Calculated properties

[HISS] one excess H₂O, molecular or hydrolysed into two hydroxyls, in a-InZnO (In:Zn = 2:1) (remark: a learned potential made the glass; not checked against measurements, and a related check on crystals missed): std. dev. over void-side sites of the hydroxyl-pair minus whole-molecule energy = 0.43 eV
[PBEsol + harmonic transition-state theory on rescaled r²SCAN geometries and vibrations] dinickel silicide in Pnma, No. 62, interstitial He (He_i) diffusion, in the slowest direction, along [100] (remark: not checked against measurements; an unconverged hop may be higher; most of the impurity would be trapped at vacancies, so a measured diffusivity would be lower): log10 of the diffusion coefficient in m²/s at 100 °C = -13.2, log10 of the diffusion coefficient in m²/s at 400 °C = -10.0, log10 of the diffusion coefficient in m²/s at 800 °C = -8.7, effective activation energy of diffusivity, −kB d(ln D)/d(1/T), at 400 °C = 0.49 eV, log10 D0 (D0 in m²/s, T = 400 °C) = -6.3
[HSE06 on r²SCAN geometries] amorphous Ga-Zn oxide (Ga:Zn = 1:5), Zn atom (bonded to 4 O; 3.92 Å from the defect) at an O vacancy holding one H (charge -1; as H on metal; the missing O was bonded to 1 Ga and 3 Zn; nearest metals Ga at 1.6 Å, Zn at 1.8 Å, Zn at 2.1 Å, Zn at 2.7 Å and Ga at 3.2 Å) (remark: such values missed their lab check; a learned potential made the glass; metals trap two of the electrons, and in HSE06 such forms are almost never as stable as charge +1; the sign means little, as η is near 1): C_Q(⁶⁷Zn) = -23.2 MHz
[HISS + transition-state theory with a kT/h prefactor] germanium dangling bond with two Ge neighbors and one O neighbor, near the interface between Ge(001) and Al2O3, 0.3 Å into the Ge from interface 2, the lower (001) face of Ge against Al2O3, total charge 0, reaction: Ge-H + H2O → Ge-OH + H2 (remark: one path at one site in one model; not checked against measurements): log₁₀ of the forward reaction rate (s⁻¹) including zero-point energy at 125 °C = -9.7, log₁₀ of the forward reaction rate (s⁻¹) including zero-point energy at 400 °C = -0.2, log10 kr (s⁻¹, ZPE-corrected, T = 125 °C) = 1.5, log10 kr (s⁻¹, ZPE-corrected, T = 400 °C) = 6.4
[B3LYP-D4/C-PCM] the aqueous cleavage of the Si-O bond of SiF3-OSiH3 (a cluster model of SiO2) by water (helped by acetic acid), 3 further explicit waters, etchant at 1 mol/L, associative path (remark: this method missed its lab check): free energy rise between the two structures that determine the ωB97M-V barrier (25 °C) = 34.7 kJ/mol
[r²SCAN on HSE06 geometries] BN in F-43m, Cr on B's site, charge -1, spin 2, about Cs symmetry, nucleus: B with 4 N at 1.51 to 1.59 Å, 2.58 Å from the atom with the most spin, mean of 4 alike: e²qQ/h for ¹¹B = -0.54 MHz, spin density integrated over the atom's Voronoi cell = 0.021 electrons
[HSE06 ΔSCF] HfO2-on-SiO2 dielectric stack on the (110) surface of silicon, O atom (bonded to 1 Si at 1.62 Å and 1 Hf at 2.06 Å with an angle of 137°; 2.1 Å from the defect's centre; 0.3 Å into the amorphous HfO2 from the SiO2/HfO2 interface nearest the channel's upper face) at an O vacancy (charge +2; 0.9 Å into the amorphous HfO2 from the SiO2/HfO2 interface nearest the channel's upper face) in a stack (remark: atoms' shifts narrowly missed their lab check; one small model of the interface; includes a wider rearrangement of the stack): O 1s BE shift vs. the same atom without the defect = 0.09 eV
[hybrid DFT (HSE06)] Si dangling-bond site (neighbours: two C, one O) near the SiO2-on-3C-SiC(001) interface, 0.8 Å into the 3C-SiC from interface 2, Fermi level at the VBM of 3C-SiC, against H2 molecules (remark: one site in one model; not checked against measurements): formation energy in charge state +1, referenced to the H-passivated site = -0.73 eV, formation energy in charge state 0, referenced to the H-passivated site = 1.12 eV, formation energy in charge state -1, referenced to the H-passivated site = 4.06 eV